surface step SiF2I2(ads) → SiF2I(ads) + I(ads) on CsCl-structured RuSi(110) with mixed Ru/Si termination / harmonic transition-state theory on optB88-vdW//rev-vdW-DF2 (remark: the same calculation in rev-vdW-DF2 missed its lab check on barriers; it probably has a faster way to split) / log10 of the backward rate constant in s⁻¹ (300 °C, per site at unit coverages): -4.0 / log10 of the reaction probability per collision from the gas (300 °C): 0.0
formation of Co(TMEDA)Cl* and AlCl3* from Co(TMEDA)Cl2* and AlCl2* over Al/Co-terminated CoAl(110), tmeda: tetramethylethylenediamine / harmonic transition-state theory on r²SCAN+rVV10//rev-vdW-DF2 (remark: the same calculation in rev-vdW-DF2 missed its lab check on barriers; the energy of spin polarization is rev-vdW-DF2's; a lower minimum than the products' lies just after the saddle; only an estimate, as no saddle converged; the slab's lower magnetic state isn't used) / log10 of the backward rate constant in s⁻¹ (300 °C, per site at unit coverages): 8.3
the reaction SiCl3OC(CH3)(CHC(CH3)(O))* → SiCl2OC(CH3)(CHC(CH3)(O))* + Cl* on Si-terminated CoSi2(111) / harmonic transition-state theory on rev-vdW-DF2 (remark: this method missed its lab check on barriers) / log10 of the backward rate constant in s⁻¹ (300 °C, per site at unit coverages): -3.8 / log10 of the reaction probability per collision from the gas (300 °C): -5.3
elementary step *HCl + *O → *OH + *Cl on the Si-terminated (011) surface of PtSi (lattice parameters b < a < c) / harmonic transition-state theory on r²SCAN+rVV10//rev-vdW-DF2 (remark: the same calculation in rev-vdW-DF2 missed its lab check on barriers; no saddle, as the path falls straight to the products) / log10 of the backward rate constant in s⁻¹ (300 °C, per site at unit coverages): -8.9